DFT results

Formula  Symmetry  Theory  Remark  Highest phonon wavenumber at q = 0 (without LO–TO splitting) [cm^-1]
Pb2Ca3O7  Cmc21  r2SCANh  without LO-TO splitting  614
CoCu2SiO5  C2/m  r2SCAN+U  without LO-TO splitting  970
chalcopyrite copper aluminum ditelluride  -  B3LYP  without LO-TO splitting  311
kanonaite (AlMnSiO5)  -  r2SCAN+U  without LO-TO splitting  1053